According to PBEsol, the (110) surface of HfPdCuIn in F-43m (9.1 Å film) has a vacuum work function of 4.3 eV.

At the PBEsol level, hexagonal Mg3Y2Cu(10-10) surface in P63/mmc (15.2 Å thick layer) shows a vacuum work function of 3.4 eV.

According to PBEsol, tetragonal Ti4CuZn(110) surface in P4/mmm (6.2 Å thick layer) has a vacuum work function of 4.0 eV.

According to r²SCAN, tetragonal SrPdZnGa2(100) surface in I-4m2 (4.4 Å thick layer) has a vacuum work function of 3.4 eV.

At the LDA level, the (0001) surface of CoAl3 in P63/mmc (3.7 Å film) shows a vacuum work function of 3.8 eV.

At the r2SCAN+rVV10 level, tetragonal PdNi4Cu4(001) surface in I4/mmm (3.5 Å thick layer) shows a vacuum work function of 4.9 eV.

According to optB88-vdW, monoclinic TiIrAu(100) surface in C2/m (13.1 Å thick layer) has a vacuum work function of 4.7 eV.

At the r²SCAN level, the (100) surface of V7Ru in I4/mmm (4.2 Å film) shows a vacuum work function of 4.7 eV.

According to vdW-DF2, orthorhombic CoCuInBi(010) surface in Pmc21 (11.0 Å thick layer) has a vacuum work function of 4.3 eV.

At the r²SCAN level, monoclinic Ca2Pd2Ga(100) surface in C2/c (19.1 Å thick layer) shows a vacuum work function of 3.2 eV.

According to PBEsol, monoclinic yttrium monocarbide(010) surface in C2/m (8.7 Å thick layer) has a vacuum work function of 3.2 eV.

According to r2SCAN+SOC, the (100) surface of YCu2Ga2 in P4/nmm (6.1 Å film) has a vacuum work function of 3.9 eV.

At the PBEsol level, monoclinic Ti2W(010) surface in P21/m (4.5 Å thick layer) shows a vacuum work function of 4.4 eV.

According to PBEsol, orthorhombic NbPd2(010) surface in Immm (11.7 Å thick layer) has a vacuum work function of 4.5 eV.

According to PBEsol, the (100) surface of SrTaIr in P4/nmm (9.0 Å film) has a vacuum work function of 3.3 eV.

At the HSE06 level, tetragonal Y2Pd2Al(101) surface in P4/mbm (11.7 Å thick layer) shows a vacuum work function of 3.1 eV.

At the r²SCAN level, tetragonal Ti2VSn(110) surface in P4/mmm (7.0 Å thick layer) shows a vacuum work function of 4.5 eV.

According to r²SCAN, the (010) surface of Bi3SeS3 in P21/m (5.7 Å film) has a vacuum work function of 4.5 eV.

At the r2SCAN+rVV10 level, tetragonal TiMnSb(001) surface in P4/nmm (6.0 Å thick layer) shows a vacuum work function of 3.7 eV.

At the PBEsol level, a (101)-oriented film of RhAu4 (around 10 Å thick, {531} surface in the parent cubic setting, substitutional Ag on the outermost Au sites) shows a vacuum work function of 4.8 eV.

At the r²SCAN level, the (101) surface of MgSc4Al5 in P4/mmm (6.2 Å film) shows a vacuum work function of 3.8 eV.

According to PBEsol, monoclinic Y5Ir2(001) surface in C2/c (10.6 Å thick layer) has a vacuum work function of 3.3 eV.

According to r2SCAN+D3(BJ), hexagonal Pd5Zn(10-10) surface in P-62m (4.1 Å thick layer) has a vacuum work function of 4.5 eV.

At the HSE06 level, a (110) film of Sr4Mg3 (about 9 Å thick, with Al for the outermost Mg) shows a vacuum work function of 2.6 eV.